First-principles data

HSEsol run on Hf2N2S in P-3m1, at 8 GPa finished: calculated band gap = 1.6 eV
r²SCAN run on LaPt₃Al₂ in P6/mmm, shear strain of +2.25% between the [0001] and [11-20] directions finished: density of states within about 0.2 eV of the Fermi level = 0.304 states/eV per atom, energy relative to the unstrained cell = 2.033 meV/atom, shear stress = 1.598 GPa